α-cristobalite SiO2(101) with 4.9 single silanols per nm², band of the symmetric Si-C stretch of CH3 bonded to Si (mixed with the symmetric Si-O stretch of O bonded to two Si; one mode per cell) at the reacting site before the step O-SiMe3* + BCl3 → O-BCl2* + SiMe3Cl (earlier: SiMe3(NMe2) binds at O-H and loses NMe2 as HNMe2), 1.6 nm² cell by rev-vdW-DF2 (remark: not checked against measurements; less sure, as it couples to atoms that were held) -> IR band intensity per simulation cell (electric field along the surface normal) 4.6 km/mol